{"formula": "splitting of the silicon model compound SiH2(SiH3)-SiH3 at the Si-Si bond by the F⁻ anion in water", "case": "1 further explicit water, etchant at 1 mol/L, associative path", "xc": "ωB97M-V/SMD//B3LYP-D4", "remark": "this method missed its lab check; no saddle was found, so a constrained structure stands in for it; with so few waters the separated reactants lie too high, so the etchant seems too reactive", "E_elec of the Si–O bond-forming transition state TS3 relative to the sum of the isolated reactant energies [kJ/mol]": 21.3}
{"formula": "aqueous cleavage of the Si-O bond of Si(OH)3-OH by HF with acetic acid", "case": "1 M pre-complexed etchant, +3 explicit H2O, associative route", "xc": "ωB97M-V/SMD//B3LYP-D4", "remark": "this method missed its lab check", "electronic energy change from the separated reactants to transition state 3 (Si-O bond dissociation) [kJ/mol]": -43.0, "product complex (PC) electronic energy relative to infinitely separated reactants [kJ/mol]": -70.2}
{"formula": "combined attack of HF(aq) and H3O⁺(aq) that cleaves the Si–N bond in silicon nitride modeled as the cluster SiF3-NHSiH3", "case": "1 M pre-complexed etchant, +3 explicit H2O, associative route", "xc": "ωB97M-V/SMD//B3LYP-D4", "remark": "this method missed its lab check; no saddle was found, so a constrained structure stands in for it", "electronic energy change from the separated reactants to transition state 3 (Si-N bond dissociation) [kJ/mol]": -45.6}
{"formula": "the aqueous cleavage of the Si-N bond of Si(NH2)-NH at a corner of the cage Si4(NH)6, whose other corners bear H (a cluster model of silicon nitride) by F⁻", "case": "3 further explicit waters, etchant at 1 mol/L, associative path", "xc": "ωB97M-V/SMD//B3LYP-D4", "remark": "this method missed its lab check", "electronic energy change from the separated reactants to transition state 3 (Si-N bond dissociation) [kJ/mol]": -28.4, "product complex (PC) electronic energy relative to infinitely separated reactants [kJ/mol]": -78.8}
{"formula": "aqueous-phase reaction of the HF2⁻ anion with the cyclic silicon nitride cluster Si(OH)2NH(SiH2NH)3 that breaks the Si–N bond of Si(OH)2-NH", "case": "associative pathway, 3 additional explicit waters, etchant concentration 1 mol/L", "xc": "ωB97M-V/SMD//B3LYP-D4", "remark": "this method missed its lab check", "electronic energy change from the separated reactants to transition state 3 (Si-N bond dissociation) [kJ/mol]": -54.9, "product complex (PC) electronic energy relative to infinitely separated reactants [kJ/mol]": -98.7}
{"formula": "aqueous reaction HfF3-OSi(OH)3 + F⁻ (Hf–O cleavage, Hf silicate cluster model)", "case": "3 additional explicit water molecules, 1 M etchant, pathway in which the metal first binds the incoming group", "xc": "ωB97M-V/SMD//B3LYP-D4", "remark": "this method missed its lab check; no saddle was found, so a constrained structure stands in for it; includes the metal's uptake of water; the metal may hold too few waters; forms with a further bridge, which can be much lower, were left out", "electronic energy change from the separated reactants to transition state 3 (Hf-O bond dissociation) [kJ/mol]": -141.2}
{"formula": "aqueous cleavage of the Hf-O bond of Hf(OH)3-OHf(OH)3 (a cluster model of HfO2) by oxalic acid", "case": "3 additional explicit water molecules, 1 M etchant, pathway in which the metal first binds the incoming group", "xc": "ωB97M-V/SMD//B3LYP-D4", "remark": "this method missed its lab check; no saddle was found, so a constrained structure stands in for it; includes the metal's uptake of water; the metal may hold too few waters; forms with a further bridge, which can be much lower, were left out", "electronic energy change from the separated reactants to transition state 3 (Hf-O bond dissociation) [kJ/mol]": -171.7}
{"formula": "the aqueous cleavage of the Y-O bond of Y(OH)F(H2O)-OY(OH)2(H2O) (a cluster model of Y2O3) by HF2⁻", "case": "3 further explicit waters, etchant at 1 mol/L, a path on which the metal first binds the new group", "xc": "ωB97M-V/SMD//B3LYP-D4", "remark": "this method missed its lab check; no saddle was found, so a constrained structure stands in for it; includes the metal's uptake of water; the metal may hold too few waters; forms with a further bridge, which can be much lower, were left out", "electronic energy change from the separated reactants to transition state 3 (Y-O bond dissociation) [kJ/mol]": -179.8}